Formula & Space group & Case & Functional & Remark & Static εr & measured \\
\hline
BaSrGa4O8 & F-43m & - & DFT (PBEsol) & - & 14.0 & - \\
Li2LaInO4 & I-42m & - & GAM & - & 15.9 & - \\
orthorhombic bismuth metasilicate & Cmc21 & +3.6% shear deformation between [001] and [010] & DFT (PBEsol) & - & 30.2 & unstrained Bi2SiO5 (orthorhombic, Cmc21): static permittivity = 30 \\
KLuSe2 & P-3m1 & +1% biaxial strain in the (10-10) plane & DFT (PBEsol) & - & 13.1 & - \\
Li2HgSiS3Se & Cm & - & r²SCAN+D3(BJ)-ATM & - & 10.4 & - \\
Al3ScO6 & R-3 & - & r²SCAN+D3(BJ) & - & 38.7 & - \\
BeZnTe2 & P-4m2 & - & r²SCAN+D3(BJ)-ATM & - & 9.3 & - \\
MgCd2ZnTe4 & R3m & - & r2SCAN meta-GGA & - & 9.9 & - \\
LiInGeF6 & P312 & - & r2SCAN meta-GGA & - & 14.7 & - \\
RbScO2 & P4/nmm & at 3 GPa & r²SCAN+D3(BJ) & - & 7.6 & - \\
NaLiSe & P4/nmm & - & DFT (PBEsol) & - & 10.1 & - \\
CsRbSn2O3 & R-3m & P = 3 GPa & DFT (PBEsol) & doubtful & 9.9 & - \\
Ga2SiTe & I-42d & - & r2SCAN meta-GGA & doubtful & 14.7 & - \\
BaCdS2O8 & R-3 & - & r2SCAN meta-GGA & - & 8.1 & - \\
Na3SeO4H & P-43m & - & r2SCAN meta-GGA & - & 6.7 & - \\
AgPbSeF & P4/nmm & ε_biax = -1% in the (001) plane & DFT (PBEsol) & - & 58.0 & - \\
K2CdSiO4 & I-4 & - & DFT (PBEsol) & - & 15.1 & - \\
enargite-type copper(I) tetrathiophosphate & - & +1.6% equibiaxial strain in (001), other strain components zero & r2SCAN meta-GGA & doubtful & 10.2 & - \\
Rb2CaCl2I2 & I4/mmm & - & DFT-LDA & - & 7.2 & - \\
KNaS & P4/nmm & - & r2SCAN meta-GGA & - & 8.0 & - \\
K2ZnSnTe4 & I-42m & - & r2SCAN meta-GGA & doubtful & 11.0 & - \\
KLiBeTe2 & P3m1 & - & DFT (PBEsol) & - & 9.5 & - \\
wurtzite-derived Zn2PN3 & - & - & r2SCAN meta-GGA & - & 10.4 & - \\
Cs2HgSnS4 & C2 & - & DFT (PBEsol) & - & 12.5 & - \\
AlGaV2O8 & C2/m & - & r²SCAN+D3(BJ)-ATM & - & 9.7 & - \\
CaAs2N4 & Cc & - & DFT (PBEsol) & - & 11.0 & - \\
LiTlS & P3m1 & - & N12 & - & 14.7 & - \\
SrAlInSnO6 & R3 & ε_biax = -2% in the (11-20) plane & DFT (PBEsol) & - & 9.4 & - \\
Na3AsSe4 & I-42m & in the Na3SbSe4 lattice & r2SCAN meta-GGA & - & 6.9 & - \\
YLuV2O8 & I-4m2 & - & DFT (PBEsol) & - & 11.9 & - \\
SrNb2O6 (strontium metaniobate) & C2/m & - & r²SCAN+D3(BJ)-ATM & - & 14.4 & SrNb2O6 (P21/c): static permittivity = 20.1 (ceramic, at 6.5 GHz) \\
Ga3AlPAs3 & Pmm2 & - & r2SCAN meta-GGA & - & 12.2 & - \\